monoclinic hafnium oxide, substitutional tin impurity at the hafnium site next to a substitutional yttrium impurity at the hafnium site, charge +1, spin 1, about C1 symmetry, nucleus: O with 3 Hf at 2.05 to 2.21 Å, 2.59 Å from the atom with the most spin; r2SCAN on HSE06 geometries (remark: in a test radical the isotropic part was over 25% off the all-electron value); a_iso(¹⁷O) -10.8 MHz; uniaxial hyperfine constant b of the oxygen-17 nucleus (A∥ = a + 2b) -9.76 MHz
AlN, layered hexagonal, buckling suppressed by constraint, cation-site dopants Sr (8.33%) and Ti (8.33%), stress-free, one quasi-random Al40Sr4Ti4N48 cell; HSE06 on r2SCAN+rVV10 geometries (remark: not checked against measurements); relative energy with respect to the wurtzite phase 258.7 meV per formula unit
a-Ga-Zn-O (cation ratio Ga:Zn = 5:1), Ga atom (bonded to 4 O; 3.62 Å from the defect) at interstitial H (charge -1; as H on metal; nearest metals Ga at 1.6 Å, Ga at 2.7 Å, Ga at 3.2 Å, Ga at 3.2 Å and Zn at 3.4 Å); r2SCAN (remark: not checked against measurements; a learned potential made the glass; usually not the lowest form at this charge; includes a lasting rearrangement of the glass; without the cell's charged background, about 0.2 eV higher per unit of positive charge; with the core hole its sign may differ); initial-state chemical shift of the Ga 1s binding energy from its mean in the defect-free film 0.32 eV; initial-state ΔBE(Ga 1s) vs. the same atom without the defect -0.07 eV
DB_As (back bonds to two Ga) near the interface between Al₂O₃ and (001)-oriented GaAs with As termination, 0.7 Å into the GaAs from interface 1, the upper As-terminated (001) face of GaAs against Al2O3, total charge 0, reaction: As-H → bare As + H on a nearby anion; r2SCAN + transition-state theory with a kT/h prefactor (remark: one path at one site in one model; not checked against measurements); log10(k_forward [s⁻¹]), ZPE included, at 125 °C -5.5; log10(k_forward [s⁻¹]), ZPE included, at 400 °C 2.2
amorphous phase of InGaZnO₄ (3 K/ps quench), O vacancy (charge +2); r2SCAN (remark: not checked against measurements; a learned potential made the glass; with the core hole its sign may differ; some sites aren't minima in HSE06; some sites include a lasting rearrangement of the glass); 1σ of the initial-state O 1s ΔBE across 38 sites (mean over O within 4 Å of the defect, vs. the same atoms without the defect) 0.14 eV
a-In-Zn-O (cation ratio In:Zn = 5:1), In atom (bonded to 6 O; 3.92 Å from the defect) at an O vacancy holding one H (charge +1; as H on metal; the missing O was bonded to 2 In and 2 Zn; nearest metals Zn at 1.9 Å, In at 2.2 Å, In at 2.3 Å, Zn at 2.7 Å and In at 3.8 Å); HSE06 on r2SCAN geometries (remark: such values missed their lab check, which had only other elements; a learned potential made the glass); ¹¹⁵In nuclear quadrupole coupling constant (C_Q) 167 MHz
amorphous In-Ga-Zn oxide (In:Ga:Zn = 1:4:1), Ga atom (bonded to 5 O at 1.85 to 2.26 Å), defect-free, quenched sample 3; HSE06 on r2SCAN geometries (remark: such values missed their lab check; a learned potential made the glass); ⁷¹Ga NMR quadrupolar coupling parameter C_Q -18.6 MHz
GaN(10-10), clean surface, band of the antisymmetric Ga-N stretch of N bonded to three Ga and Hf (mixed with the symmetric Hf-N stretch of N bonded to three Ga and Hf; the highest in wavenumber of 3 such; one mode per cell) at the reacting site after the step HfCl4 → HfCl3* + Cl*, 1.0 nm² cell; PBEsol (remark: the product may have lower forms); average bond length for the stretching mode 1.995 Å
short-circuited TiN(111)/wz-Al₀.₆₇Sc₀.₃₃N(0001)/TiN(111) heterostructure with each electrode terminated by its Ti plane, 8 cation planes thick, ordered alloy with zigzag chains of the rarer cation, rock-salt TiN strained to fit the film, abrupt single-domain model, with Sc in place of all the outermost cations at its top interface, polarized toward the top interface, planes counted from the interface that the polarization points away from; r2SCAN+rVV10 (remark: not checked against measurements; the electrode is strained by up to 5.6%); out-of-plane polar offset Δz(cation–anion) at cation plane 1 0.62 Å; out-of-plane polar offset Δz(cation–anion) at cation plane 2 0.51 Å; out-of-plane polar offset Δz(cation–anion) at cation plane 3 0.52 Å; out-of-plane polar offset Δz(cation–anion) at cation plane 4 0.53 Å; out-of-plane polar offset Δz(cation–anion) at cation plane 5 0.53 Å; out-of-plane polar offset Δz(cation–anion) at cation plane 6 0.51 Å
amorphous In-Ga oxide (In:Ga = 2:1), 10 O atoms (those within 4 Å of the defect) at interstitial H (charge -1; as H on metal; nearest metals In at 1.7 Å, In at 2.7 Å, In at 2.9 Å, In at 3.3 Å and In at 3.4 Å); r2SCAN (remark: not checked against measurements; a learned potential made the glass; usually not the lowest form at this charge; includes a lasting rearrangement of the glass; without the cell's charged background, about 0.2 eV higher per unit of positive charge); average initial-state O 1s core-level binding energy shift relative to the same atoms in the defect-free structure -0.16 eV
Si₃N₄ on polar-face Al₀.₂₅Ga₀.₇₅N, N vacancy (charge +3; 1.2 Å into the amorphous Si3N4 from the interface at the metal face (0001) of Al0.25Ga0.75N; nearest its centre are Si at 2.1 Å, Ga at 2.3 Å and N at 2.5 Å) in a stack; PBEsol on HSE06 geometries (remark: atoms' shifts narrowly missed their lab check; one small model of the interface); defect-induced Si 2p BE shift without final-state effects (one atom 3.3 Å from the defect center, higher signed value of the 2 site types there) 1.45 eV; initial-state N 1s XPS shift produced by the defect at a single atomic site 3.5 Å from its center 0.81 eV; initial-state Ga 2p XPS shift produced by the defect at a single atomic site 3.6 Å from its center 1.16 eV
CH3CHO adsorbed on Al/Cu-terminated η2-CuAl(001) (axes b < c < a); optB88-vdW//rev-vdW-DF2 (remark: the same calculation in rev-vdW-DF2 missed its lab check); energy of adsorption (negative = exothermic) -2.10 eV; formation energy E_f with respect to gaseous CH₄, H₂O and H₂ 0.39 eV
amorphous multicomponent oxide with In, Ga and Zn cations in a mole ratio of 1:1:2, H atom (neighbours Zn at 1.69 Å (which has 3 O), Zn at 1.75 Å (4 O); nearest O at 2.57 and 2.82 Å) at an O vacancy with one H 4.7 Å away (charge 0; as H on metal; the missing O was bonded to 1 In and 2 Zn; the metals nearest to the vacant site are In at 1.6 Å, Zn at 2.2 Å, Zn at 2.4 Å, Zn at 3.1 Å and Ga at 3.4 Å); r2SCAN (remark: a learned potential made the glass; it may ionize in a larger cell; this form is never the stable one in HSE06); local s spin magnetization inside the PAW sphere 0.004 electrons
Zr-O bond breaking by OH⁻(aq) in ZrO₂ modeled as a Zr(OH)₃-OZr(OH)₃ cluster, 1 further explicit water, etchant at 1 mol/L, hydrolysis; r2SCAN-D4/SMD//B3LYP-D4 (remark: this method missed its lab check; includes the metal's uptake of water; the metal may hold too few waters; with so few waters the separated reactants lie too high, so the etchant seems too reactive; forms with a further bridge, which can be much lower, were left out); ΔG of the reactant complex vs. separated reactants (25 °C) -93.3 kJ/mol; relative Gibbs free energy of the Zr–O cleavage TS at 25 °C (separated reactants = 0) -41.3 kJ/mol; Gibbs free energy of the product complex relative to the separated reactants at 25 °C -43.7 kJ/mol
interstitially incorporated H close to where an amorphous SiO₂ film meets a single layer of MoS₂, 0.4 Å into the monolayer MoS2 from interface 1, bonded to 1 O at charge +1, bonded to 1 S at charge -1, Fermi level at the VBM of monolayer MoS2, against H2 molecules; HISS (remark: one site in one model; not checked against measurements); E_form(q = 0) 1.42 eV; E_form(q = -1) 3.38 eV
the reaction SiHCl3* → SiHCl2* + Cl* on Si-terminated NbSi2(10-12) precovered with 16.9 Nb per nm², 1.53 nm² cell; harmonic transition-state theory on RPBE//rev-vdW-DF2 (remark: the surface itself rearranges; the layer rearranges into a lower form than its reference; an adsorbed state may be short-lived; it may split as it lands; counts from the reactant's rearranged layer; the layer is metastable; the path may rise further; only an estimate, as no saddle converged; may be too fast, as any rise to the separated fragments isn't counted; a reactant or product has no intact minimum); log10 of the rate constant of the forward reaction in s⁻¹ at 200 °C 8.0; log10 of the rate constant of the forward reaction in s⁻¹ at 300 °C 8.7; log10 of the rate constant of the forward reaction in s⁻¹ at 400 °C 9.2
Al(111) (clean surface), Si atom (in Cl5Si2; bonded to 3 Cl and Si) of reacted Si2Cl6 (split into Cl5Si2 (on Al) and Cl (on Al)), coverage 0.91 per nm²; PBEsol ΔSCF on r2SCAN+rVV10 geometries (remark: not checked against measurements; other products may be lower; a charge-transfer final state, so the main line may lie higher); vacuum-referenced Si 2p3/2 binding-energy shift (work function of the adsorbate-free surface added) vs. gas-phase Si₂Cl₆ (Si bonded to 3 Cl and Si) -2.71 eV
dissociation of adsorbed NH₃ into NH₂* and H* on Ru(10-15) carrying 0.6 p-cymene per nm², 1.69 nm² cell, cymene: p-cymene; rev-vdW-DF2 (remark: this method missed its lab check on clean surfaces' barriers; the barrier may be too high, as the path starts above the reactants' lowest state; the search may have missed a lower arrangement of the layer; any barrier to entering the layer is left out); transition-state energy relative to the gas-phase reactant -0.35 eV
w-aluminum nitride, substitutional germanium impurity at the aluminum site next to a vacant nitrogen site, net spin 0 μB at charge -2 and 1 μB at charge -3; DD-r2SCAN (remark: such values missed their lab check); PL FWHM (0 K, hole capture, initial charge -3) 0.45 eV
cubic platinum dialuminide (Fm-3m), unsupported nanowire of diameter 0.58 nm with its axis along [100], made, 9 atoms per repeat, as Al6Pt3; r2SCAN; mean bond-length relaxation (d_relaxed − d_ideal)/d_ideal from the ideal cut -2.3 %; greatest width of the nanowire between atomic centres 4.2 Å
amorphous SiO2 with 4.1 OH per nm², band of the torsion of OH bonded to Si (mixed with the motion of the slab's own bonds; skeletal bend at Si bonded to four O; the higher in wavenumber of 2 such; one mode per cell) at the reacting site after the step O-H* + SiMe3(OEt) → O-SiMe2(OEt)* + CH4, 1.5 nm² cell; PBEsol (remark: not checked against measurements; one small patch, and a learned potential made the glass; the product may have lower forms; less sure, as it couples to atoms that were held); IR intensity per cell with the field normal to the surface 0.3 km/mol
amorphous multicomponent oxide with In, Ga and Zn cations in a mole ratio of 1:2:1, O atom (bonded to 2 In and 1 Zn at 1.91 to 2.07 Å), defect-free, quenched sample 6; r2SCAN (remark: such values missed their lab check; a learned potential made the glass); C_Q (e²qQ/h) of ¹⁷O 4.13 MHz; asymmetry parameter η of the electric field gradient tensor 0.50
Mo3Si (Pm-3n), dissolved Co, rich limits set by the pure elements or spontaneous vacancies, ignoring other compounds; PBEsol on r2SCAN geometries (remark: the same calculation in r2SCAN missed its lab check; this route is in doubt); equilibrium activation energy for diffusion by the Mo vacancy mechanism, relative to its most stable site (Mo-rich limit) 5.14 eV; activation energy for Mo-vacancy-mediated diffusion at equilibrium under Si-rich conditions, referenced to the most stable site 3.68 eV
Si3≡Si• dangling bond near the HfO₂/Si(001) interface, 0.6 Å into the Si from interface 1, the upper (001) face of Si against HfO2, total charge 0, reaction: Si-H + H′2 → Si-H′ + HH′; r2SCAN+rVV10 + transition-state theory with a kT/h prefactor (remark: one path at one site in one model; an end point may not be fully relaxed; more than one step, with one saddle converged; the same calculation in HSE06 missed its lab check); log10(k_forward [s⁻¹]), ZPE included, at 125 °C -13.2; log10(k_forward [s⁻¹]), ZPE included, at 400 °C -2.3; common logarithm of the zero-point-corrected back-reaction rate in s⁻¹ at 125 °C -12.2; common logarithm of the zero-point-corrected back-reaction rate in s⁻¹ at 400 °C -1.7
P_Si–H complex near the Si(001)/SiO₂ interface, 7.8 Å into the Si from interface 1; HISS (remark: one site in one model; a metastable level in HSE06; the passivant doesn't stay bonded at the defect; the same calculation in HSE06 missed its lab check); (+2/+1) charge transition level above the Si VBM 0.54 eV; (+1/0) charge transition level above the Si VBM 0.42 eV
vapor-phase conversion of GeH₃Cl and AlH₃ into GeH₄ and AlH₂Cl by exchange of ligands; ωB97X-D3(BJ); entropy of reaction at 298 K and 1 bar -0.8 J/(mol K); ΔZPE_rxn 3.0 kJ/mol
solid Ag2(C10H19N2)2 (C10H19N2 has SMILES CC(C)(C)N=C1CCC(C)(C)[N-]1), molecular crystal, space group P21/c, 2 formula units per primitive cell; r2SCAN+rVV10//rev-vdW-DF2 (remark: the same calculation in rev-vdW-DF2 missed its lab check on differences between like compounds; melting and decomposition are ignored; a very soft mode may overstate the entropy and pressure); vapour pressure at 25 °C expressed as log₁₀(p/Pa) -11.3; vapour pressure at 200 °C expressed as log₁₀(p/Pa) -0.6; vapour pressure at 250 °C expressed as log₁₀(p/Pa) 1.1; vapour pressure at 300 °C expressed as log₁₀(p/Pa) 2.5; temperature for a sublimation pressure of 1 Torr 558 K
gaseous POBr3, name: tribromooxophosphorus; binary-encounter-Bethe (BEB) theory on G0W0 levels//ωB97X-D3(BJ) (remark: this method missed its lab check); maximum total electron-impact ionization cross section 16.1 Å²
interstitial O in amorphous In-Ga oxide (In:Ga = 3:1); r2SCAN (remark: a learned potential made the glass; not checked against measurements; it may sooner change its charge at most sites; a lower hop is often missed); standard deviation over sites of the lowest single-hop barrier (charge 0, the O-O bond passes to another pair of O) 0.15 eV
gaseous TaCl4(NH2), name: amidotetrachlorotantalum; G0W0@ωB97X-D3(BJ)//ωB97X-D3(BJ) (remark: not checked against measurements); vertical ionization energy from occupied level 1 (counted from the HOMO, degenerate levels as one) 11.0 eV; vertical ionization energy from occupied level 2 (counted from the HOMO, degenerate levels as one) 11.4 eV; vertical ionization energy from occupied level 3 (counted from the HOMO, degenerate levels as one) 11.8 eV; vertical ionization energy from occupied level 4 (counted from the HOMO, degenerate levels as one) 12.4 eV; vertical ionization energy from occupied level 5 (counted from the HOMO, degenerate levels as one) 12.8 eV; vertical ionization energy from occupied level 6 (counted from the HOMO, degenerate levels as one) 13.2 eV
LiF (100), ligand transfer F* + BFCl2 → Cl* + BF2Cl, which hands Cl to a top Li atom (originally bonded to 5 F), 1.18 nm² cell; r2SCAN+rVV10 (remark: not checked against measurements); reactant adsorption energy before reaction (negative means binding) -0.97 eV; net reaction energy including product desorption, relative to the separated reactants -0.34 eV; E(adsorbed products) − E(separated reactants) -0.70 eV; E_des(product) 0.35 eV
cubic copper (Fm-3m), substitutional Mg-P pair (both on Cu sites), 108-site supercell, 4.40 Å apart, on lattice sites 4.37 Å apart, sharing 2 host neighbours; r2SCAN (remark: this method missed its lab check on indium's pairs in Cu and Ag); E_b (positive if bound) 0.003 eV